{"formula": "Au1 In2 Pd8", "sg": "C2/m", "case": "(001) surface plane, 12.1 Å thick", "xc": "vdW-DF-cx", "remark": "doubtful: it includes the strain energy of another functional's geometry", "surface energy γ [J/m^2]": 1.8}
{"formula": "Ti3Co2Cu3", "sg": "P-62m", "case": "(10-10) surface, 16.8 Å film", "xc": "HSE06", "remark": "doubtful: it includes the strain energy of another functional's geometry", "surface energy γ [J/m^2]": 2.7}